DFT results

We ran DFT-HSE06 on CaCdAg4S4 in C2/m and found that its ΔE_f is -0.64 eV per atom.
When Ni5Si in C2/m is calculated with DFT-HSE06 (remark: doubtful), the atomic volume is 10.9 A^3/atom.